1. amorphous Ga-Zn oxide (Ga:Zn = 1:1), Ga atom (bonded to 4 O; 3.56 Å from the defect) at interstitial H (charge -1; as H on metal; nearest metals Ga at 1.6 Å, Ga at 2.2 Å, Ga at 3.0 Å, Zn at 3.1 Å and Zn at 3.3 Å): r²SCAN (remark: such values missed their lab check; a learned potential made the glass; usually not the lowest form at this charge) quadrupole interaction constant C_Q of the ⁷¹Ga nucleus 12.6 MHz, electric-field-gradient (EFG) asymmetry η 0.27
2. wurtzite GaN, complex of an arsenic atom occupying a nitrogen lattice site and a fluorine atom occupying a nitrogen lattice site, charge 0, atom: Ga with 2 N at 1.98 to 1.99 Å, 1 As at 2.33 Å, 1 Ga at 2.48 Å and 1 F at 2.57 Å, 2.3 Å from the defect: PBEsol ΔSCF on r2SCAN geometries (remark: such values missed their lab check, which had only other elements) Ga 2p binding energy shift with respect to the pristine bulk -0.60 eV
3. amorphous Ga-Zn oxide (Ga:Zn = 2:1), Zn atom (bonded to 4 O at 1.88 to 1.99 Å), defect-free, quenched sample 1: HSE06 on r2SCAN geometries (remark: such values missed their lab check; a learned potential made the glass) ⁶⁷Zn quadrupole coupling constant (C_Q) 14.5 MHz
4. an isolated pair of neutral Zr and Xe atoms, lowest electronic state found, relative to the separate atoms: scalar-relativistic ωB97M-V (remark: not checked against measurements) interaction energy at a separation of 2.4 Å 1.788 eV, interaction energy at a separation of 2.6 Å 0.839 eV, interaction energy at a separation of 2.8 Å 0.420 eV, interaction energy at a separation of 3 Å 0.239 eV, interaction energy at a separation of 3.25 Å 0.139 eV
5. a-TiO2 (4.1 OH/nm²), reaction O-[C3H9Si]* + MoCl5 → O-MoCl4* + [C3H9Si]Cl at a full inhibitor layer of (dimethylamino)trimethylsilane (bound by SiMe3(NMe2) + H* → SiC3H9* + C2H7N; 3.4 per nm²), less one molecule per cell,, 1.46 nm² surface unit cell, gas-phase pressure of 10 Pa: transition-state theory on r2SCAN+rVV10 (remark: not checked against measurements; from a constrained structure, not a true saddle; one patch of a glass that a learned potential made; the true top may be higher; with estimated vibrations) activation energy of the reaction from the adsorbed state, from the local Arrhenius slope at 400 °C 0.09 eV, log10 of the prefactor of the reaction from the adsorbed state in s⁻¹ at 400 °C 13.2, log10[k(400 °C)/s⁻¹] for the adsorbed precursor state reacting 12.5, log10 of the rate constant of the reverse reaction in s⁻¹ at 400 °C 10.5, log10 of the reactive uptake coefficient at 400 °C -0.2
6. substitutional Zr on the Ni sublattice at the Σ9 (221)/[1-10] STGB in CsCl-type NiAl, one impurity atom per 0.74 nm²: r²SCAN (remark: not checked against measurements; a lower, rearranged form isn't counted; the cut leaves faces that lie above the crystal's plain ones) ΔW_sep per solute atom (Rice-Wang), as-cleaved solute site, negative for embrittlement -1.30 eV, change in work of separation per unit area (solute left in its as-cleaved position) -0.28 J/m^2, E_seg^FS (substitutional in bulk NiAl → as-cleaved surface site, negative = bound) -2.94 eV
7. 5-atom gold cluster on oxygen-covered Ru(0001) (1/4 monolayer, hcp hollows, 2×2), most favorable lying-down configuration: r2SCAN+rVV10 (remark: the slab's magnetism may be an artefact) d_min(Au-Au) in the cluster 2.74 angstrom, nearest-neighbour distance to surface Ru 2.71 angstrom, q_B(cluster) -0.63 e, total Hirshfeld spin moment of the cluster 0.0 Bohr magnetons, cluster adhesion energy referenced to the unrelaxed gas-phase cluster in its supported shape (positive means bound) 8.74 eV
8. InGaZnO4 (amorphous, quench rate = 270 K/ps), O atom (neighbours Ga at 1.86 Å (which has 4 O), Zn at 1.96 Å (5 O), In at 2.22 Å (6 O), In at 2.30 Å (5 O); 1.55 Å from the defect) at an O vacancy (charge +2; the missing O was bonded to 3 In and 1 Zn; nearest metals In at 1.8 Å, Zn at 2.2 Å, In at 2.4 Å, In at 2.6 Å and Zn at 3.3 Å): r2SCAN ΔSCF (remark: not checked against measurements; a learned potential made the glass; includes a lasting rearrangement of the glass; without the cell's charged background, about 0.2 eV higher per unit of positive charge) XPS chemical shift ΔE_b of the O 1s level relative to its mean in the defect-free film 0.84 eV
9. bare TiN(100) surface, bis(ethylcyclopentadienyl)ruthenium adsorbed on a full inhibitor layer of pyridine (bound by pyridine → C5H4N* + ½ H2; 4.5 per nm²), less one molecule per cell,, cell footprint 1.78 nm²: transition-state theory on r2SCAN+rVV10 (remark: not checked against measurements; its electronic state is in doubt; with estimated vibrations) Arrhenius E_des for intact molecular desorption at 250 °C 0.55 eV, log₁₀ of the Arrhenius prefactor for desorption of the intact molecule, in s⁻¹, at 250 °C 18.2, log10(k_des/s⁻¹) for molecular desorption at 150 °C 11.7, log10(k_des/s⁻¹) for molecular desorption at 250 °C 13.0
10. gaseous Rh(allyl)3, name: tris(allyl)rhodium: ωB97M-V//ωB97X-D3(BJ) proportion of C 2p character in the vertically ionised molecular orbital 89 %, proportion of Rh 4d character in the vertically ionised molecular orbital 6 %, r_rms (ionized orbital, vertical ionization) 2.3 angstrom
11. silver (111) surface, bare before adsorption, with 1.2 × 10¹⁴ I atoms/cm² adsorbed, reaction HI(g) → I(surface) + 1/2 H2(g), simulation cell with a 0.86 nm² cross-section parallel to the surface: rev-vdW-DF2//r2SCAN+rVV10 (remark: r2SCAN+rVV10 missed its lab check) average reaction energy from zero to this coverage -1.48 eV
12. dissociative electron attachment to gas-phase CF2=CH giving H⁻ + CF2C, parent molecule: 2,2-difluorovinyl radical: CCSD(T)//ωB97X-D3(BJ) (remark: not checked against measurements) thermochemical reaction threshold ΔE(0 K) 3.56 eV
13. Ru(EtCp)2 adsorbed on hydroxylated α-Al2O3(0001), with 15.3 bridging OH per nm², coverage 0.73 per nm², intact: RPBE-D3//r2SCAN+rVV10 (remark: not checked against measurements) binding energy to the surface (negative if bound) -1.07 eV
14. [Ru(HSO4)(H2O)5]²⁺(aq), octahedral, doublet, ligand bound by 1 sulfuryl O, protonated at sulfuryl O; ligand, in any protonation state: sulfate: ωB97M-V/SMD//B3LYP-D4 with no outer waters ε_HOMO -10.554 eV, lowest virtual orbital energy ε_L (possibly a diffuse state) -1.809 eV, continuum solvation free energy ΔG_solv -1143.7 kJ mol⁻¹, dipole moment μ about the centre of mass 27.76 D
15. beta-Ga2O3, chromium atom occupying a gallium lattice site, Ga site, CN = 6 (O), d_avg = 2.00 Å, M = 1 μB (q = +2), 2 μB (q = +1), metastable at q = +2: r²SCAN (remark: may be a broken-symmetry spin state; the carrier changes its orbital on the way; one charge would lose its carrier to a band; from an extrapolated curve; such barriers missed their lab check, and real ones can be far lower) classical electron capture barrier at charge +2 from the configuration coordinate diagram 1.71 eV
16. La-doped β-Ga2O3 (C2/m, 8.33% of Ga sites substituted, 3.2×10²¹ cm⁻³), charge-neutral periodic doping, site bonded to 6 oxygen atoms, cell fixed to the undoped r2SCAN lattice, no spin-orbit interaction: LAK on r2SCAN geometries (remark: not checked against measurements) root-mean-square matrix element for electron scattering by dopants, multiplied by the cell volume, at wavevector transfer 0.87 Å⁻¹ and 1.74 eV from the band edge 35 eV Å³
17. bare Cu(111) surface, Si atom (bonded to 2 Cl, and to 3 Cu of the surface) of intact adsorbed SiCl2, at a coverage of 1.14/nm²: r2SCAN ΔSCF on r2SCAN+rVV10 geometries (remark: not checked against measurements; at best metastable, as a reacted form is lower) shift in Si 2p3/2 core ionisation energy (binding energy plus adsorbate-free surface work function) relative to silicon attached to 2 Cl in SiCl2 gas -3.99 eV, initial-state Si 2p3/2 CLS vs Si bonded to 2 Cl in SiCl2(g), after adding Φ of the adsorbate-free surface 0.11 eV, core-hole relaxation component of the silicon 2p3/2 binding energy shift relative to Si bonded to 2 Cl in an isolated SiCl2 molecule, vacuum-aligned by adding the work function of the adsorbate-free slab -4.10 eV
18. orthorhombic CaSi (calcium silicide) (#63), Cl substituting for Si in an off-center position: r2SCAN + defect scattering theory (remark: not checked against measurements) Tr(Δρ_0)/(3c) (c → 0) 47.1 μΩ cm per at.%, specific residual resistivity along the a axis (dilute limit) 33.6 μΩ cm per at.%, dρ_0,b/dc (c → 0) 78.9 μΩ cm per at.%, out-of-plane (c-axis) residual resistivity per at.%, dilute limit 28.8 μΩ cm per at.%
19. O* on Mo(110) with 10.7 pre-adsorbed CO* per nm², 1.12 nm² of surface per periodic cell: rev-vdW-DF2 net Bader charge of the adsorbate -1.02 e, change in work function due to adsorption -0.01 eV, largest harmonic frequency of the adsorbed species 505 1/cm
20. N on O's site in a stack of amorphous Al2O3 between W(110) electrodes with 6.2 more O per nm², N = 8.8×10¹³ cm⁻², 1.2 Å from the electrode's outermost plane at interface 1, site with 1 Al and 3 W bonds: PBEsol (remark: one site in one model) number of electrons donated to the metal gate by the defect, Bader partitioning -0.26, Q_Bader(N) -1.67 e
21. non-crystalline In–Ga–Zn oxide with [In]:[Ga]:[Zn] = 5:1:3, In atom (bonded to 5 O; to 4 O without the defect; 2.55 Å from the defect) at interstitial H (charge -1; as a hydroxyl; nearest metals Zn at 2.4 Å, In at 2.6 Å, Zn at 2.6 Å, In at 2.7 Å and Zn at 2.9 Å): r²SCAN (remark: such values missed their lab check, which had only other elements; a learned potential made the glass; it may ionize in a larger cell; metals trap two of the electrons, and in HSE06 such forms are almost never as stable as charge +1; includes a lasting rearrangement of the glass) C_Q (e²qQ/h) of ¹¹⁵In 272 MHz, electric-field-gradient (EFG) asymmetry η 0.57
22. inward migration of nitrogen at the aluminum-terminated θ-CuAl2(001) surface, θ_N = 1.4 atoms/nm², lowest surface minimum → lowest subsurface minimum ≤ 2.15 Å deep: BEEF-vdW on rescaled rev-vdW-DF2 geometries (remark: not checked against measurements) overall energy barrier without zero-point correction 1.58 eV
23. cubic Zr3Hg intermetallic (#223), structure optimized with r2SCAN: HSE06 ρ₀λ product (constant mean free path approximation) 17.4 ×10⁻¹⁶ Ω m²
24. rutile-type TiO2–SnO2 superlattice with (001) interfaces, 5 and 1 cation planes in turn, stress-free, space group Cmcm, the ideal rutile cell's axes a ≤ b: PBEsol on r2SCAN+rVV10 geometries (remark: this method missed its lab check; the rutile cell can't hold a distortion that may lower it) a-axis high-frequency permittivity ε_∞ 6.66, ε_∞ along b 6.66, electronic (ion-clamped) permittivity along c 7.80